Calculated properties

1. LaCa4 (11-20) surface [R-3m, no. 166], film 5.7 angstroms in thickness: r2SCAN N(E) within ~0.2 eV of EF 1.385 states/eV per atom
2. MoZr2B6 [P6/mmm, no. 191]: LDA N(E) within ~0.2 eV of EF 0.417 states/eV per atom
3. MnCaSb2 (101) surface [P4/nmm, no. 129], film 11.9 angstroms in thickness: optB86b-vdW (remark: not the ground state; doubtful: it includes the strain energy of another functional's geometry) surface energy σ 0.78 J/m²
4. ordered Cd0.25Zn0.75Se0.5Te0.5 (11-20) surface [P3m1, no. 156], film 6.3 angstroms in thickness: r2SCAN+D3(BJ)-ATM computed lowest direct band-gap energy E_dir 2.399 eV
5. MnP-type tungsten monophosphide (110) surface, film 8.4 angstroms in thickness: HSE06 workfunction 4.70 eV
6. germanium(IV) selenide [I-42d, no. 122], substitutional Cu on the Ge site (Cu_Ge), 1 out of 10: PBEsol+DMFT largest local d moment surviving at long times in the paramagnet 0.009 μB, largest instantaneous d-shell magnetic moment 0.339 μB
7. AlIn6PSb6 [P1, no. 1], neutral Sb vacancy defect (Vac_Sb) (site 6 of 6), 28-atom host supercell, chemical potentials taken from the elemental phases: r2SCAN+D3(BJ) E_f 2.60 eV
8. B20 PtAl [P213], Ga substituting for Pt, 1 in 16: r2SCAN+SOC (remark: doubtful: it includes the strain energy of another functional's geometry) substitutional energy 2.47 eV
9. Rh2WO6 [P42/mnm], (001) surface, 18.0 Å film: PBEsol surface energy σ 1.59 J/m²
10. PtNi3Nb8 [I4mm, no. 107]: HISS N(E) within ~0.4 eV of EF 0.661 states/eV per atom, ΔH_mix relative to Nb2Pt (P4/nmm) and Nb2Ni (P4/nmm) -5.331 meV per atom
11. AgPt2 [P3, no. 143], neutral Ag vacancy defect (Vac_Ag) (next to 5 Ag and 7 Pt), supercell of 36 atoms: MGGAC N(E) within ~0.4 eV of EF 0.737 states/eV per atom
12. MgMnIn4Se8 [R3m]: r2SCAN magnetic moment per atom 0.36 μ_B/atom
13. Pt2Te3 [C2/m], Zn substituting for Pt (next to 6 Te), 1 in 12: PBEsol N(E) within ~0.4 eV of EF 0.382 states/eV per atom
14. TiZnAg2Se4 [C2, no. 5]: PBEsol volume per atom 24.2 Å^3/atom
15. W5Ta2Ti [I4/mmm, no. 139], neutral W-on-Ti antisite (W_Ti), 32-atom host supercell, chemical potentials taken from the elemental phases: PBEsol E_f -0.33 eV
16. Mg2Zn2S3Se [P4/mmm]: PET-OMat-S (machine-learned potential) elastic stiffness constant C44 44.25 GPa, ν (Hill average) 0.255, longitudinal sound speed in the polycrystalline material 5.669 km/s, S-wave velocity of the polycrystalline material 3.249 km/s, Debye temperature from elastic constants 409.7 K
17. LaNa3Cl6 (11-20) surface [R-3, no. 148], film 14.0 angstroms in thickness: r2SCAN+D3(BJ) valence band maximum below the vacuum level 7.19 eV
18. karrooite (magnesium dititanate) [Cmcm, no. 63], substitutional Ir on the Ti site (Ir_Ti), 1 out of 12: r2SCAN+rVV10 total magnetization of the cell 1 μB, maximum local spin moment 0.522 μB
19. ordered TiIn0.8Al0.2 (101) surface [P4/mmm, no. 123], film 8.7 angstroms in thickness: LDA N(E) within ~0.2 eV of EF 1.150 states/eV per atom
20. Al8Cu3Ru [Pm-3m, no. 221]: PBEsol N(E) within ~0.4 eV of EF 0.388 states/eV per atom
21. Sn2AuCo [P-3m1, no. 164]: r2SCAN N(E) within ~0.4 eV of EF 0.546 states/eV per atom
22. 2H-stannic sulfide [P-3m1, no. 164], substitutional As on the S site (As_S), 1 out of 18: rev-vdW-DF2 substitutional energy 1.95 eV
23. GeBi4Te7 [P-3m1], S substituting for Te (site 2 of 4), 1 in 21: r2SCAN+rVV10 unit-cell parameter a 4.344 Å, c-axis length 24.21 Å, mean dopant–neighbour distance over the 3 closest atoms 2.761 Å, volumetric strain based on volume per atom -0.963 %
24. Bi2SbTe (11-20) surface [R-3m, no. 166], film 13.8 angstroms in thickness: MGGAC computed electronic band gap 0.00 eV
25. ScAsS [P4/nmm, no. 129], neutral S-on-As antisite (S_As), 48-atom host supercell, chemical potentials taken from the elemental phases: r2SCAN+D3(BJ) (remark: doubtful) E_f -0.05 eV
26. Sr3Lu4O9 [R3], Ti substituting for Lu (site 3 of 4), 1 in 8: r2SCAN+rVV10 substitutional energy 2.18 eV
27. V2Mo3Cr4 [P-3m1], (10-10) surface, 7.3 Å film: LDA (remark: doubtful: it includes the strain energy of another functional's geometry) surface energy σ 3.68 J/m²
28. Ga2ZnTi5 (100) surface [I4/mmm, no. 139], film 6.0 angstroms in thickness: LDA (remark: doubtful: it includes the strain energy of another functional's geometry) surface energy σ 2.20 J/m²
29. Pt2MnTa [P4/mmm, no. 123], neutral Pt-on-Mn antisite (Pt_Mn), 32-atom host supercell, chemical potentials taken from the elemental phases: r2SCAN E_f 0.27 eV
30. Eu2CN2Cl2 (100) surface [C2/m, no. 12], film 14.2 angstroms in thickness: HSE12 CBM depth below vacuum 0.95 eV
31. Li2SiO3 [Cmc21], Al substituting for Si, 1 in 6: LAK (remark: doubtful: it includes the strain energy of another functional's geometry) substitutional energy 2.56 eV
32. Hf2V3Co [R-3m], neutral B interstitial, 24-atom cell, from the pure elements: MS0 (remark: doubtful: it includes the strain energy of another functional's geometry) E_f 0.33 eV